DFT results

With MACE-MPA-0 (machine-learned potential), we obtain for Ti6Ru5Ir [Immm] a frequency of the lowest Γ-point optical mode (negative values denote imaginary frequencies) of 109.1 cm-1.
Calculations on VPdS2 [P-6m2] with PET-OMAD-S (machine-learned potential) yield a frequency of the lowest Γ-point optical mode (negative values denote imaginary frequencies) of 100.0 cm-1.
With r²SCAN, we obtain for LaInZnTe3 [P2_1/m] a frequency of the lowest Γ-point optical mode (negative values denote imaginary frequencies) of 28.79 cm-1.
Calculations on TiNbNi [Ima2] with PET-OMat-S (machine-learned potential) yield a frequency of the lowest Γ-point optical mode (negative values denote imaginary frequencies) of 114.7 cm-1.
Calculations on Fe3Co2Pt [P-3m1] with r²SCAN yield a frequency of the lowest Γ-point optical mode (negative values denote imaginary frequencies) of 129.6 cm-1.
With PBEsol, we obtain for Sc5SiSe4 [I4/m] a frequency of the lowest Γ-point optical mode (negative values denote imaginary frequencies) of 91.82 cm-1.
Calculations on Cu2MnSiS4 [I-42m] with PBEsol yield a frequency of the lowest Γ-point optical mode (negative values denote imaginary frequencies) of 71.68 cm-1.
With PET-OMAD-S (machine-learned potential), we obtain for Zr2InAl [P4/mmm] a frequency of the lowest Γ-point optical mode (negative values denote imaginary frequencies) of 101.4 cm-1.
With PET-OMAD-S (machine-learned potential), we obtain for Pd3Se [I-4] a frequency of the lowest Γ-point optical mode (negative values denote imaginary frequencies) of 39.16 cm-1.
With PBEsol, we obtain for Sc5PtNi4 [P4/mmm] a frequency of the lowest Γ-point optical mode (negative values denote imaginary frequencies) of 51.95 cm-1.
Calculations on MgYPt4Al2 [R-3m] with PBEsol yield a frequency of the lowest Γ-point optical mode (negative values denote imaginary frequencies) of 65.33 cm-1.
With PET-OMAD-S (machine-learned potential), we obtain for CdZn4Se2Te3 [Cm] a frequency of the lowest Γ-point optical mode (negative values denote imaginary frequencies) of 40.07 cm-1.
With PBEsol, we obtain for Cs2NbSeCl5 [I4mm] a frequency of the lowest Γ-point optical mode (negative values denote imaginary frequencies) of 39.77 cm-1.
With PET-MAD-S 1.6 (machine-learned potential), we obtain for Nb3W4 [R-3m] a frequency of the lowest Γ-point optical mode (negative values denote imaginary frequencies) of 106.0 cm-1.
Calculations on Ta2Pd3 [I4/mmm] with PBEsol yield a frequency of the lowest Γ-point optical mode (negative values denote imaginary frequencies) of 78.22 cm-1.
With PBEsol, we obtain for TiNb2Ge2 [P4/mbm] a frequency of the lowest Γ-point optical mode (negative values denote imaginary frequencies) of 107.4 cm-1.